Simulation summary

- carbon substituted on a Si site at the CSL interface between C54-type TiSi2(001) and bcc Ta(110), 1.18 nm²/solute atom, surface cells 6:15, twist θ = 10.7°, ε(Ta) = 1.6% and 0.2%, a < b < c: r²SCAN (remark: not checked against measurements; an idealized interface, with no sites tried inside the Ta; a lower, rearranged form isn't counted; the conductor would break within itself first) free-surface segregation energy from its most stable form, off the lattice sites beside an empty Si site, in bulk TiSi2 (negative if bound) (solute on the Ta fracture surface) -3.83 eV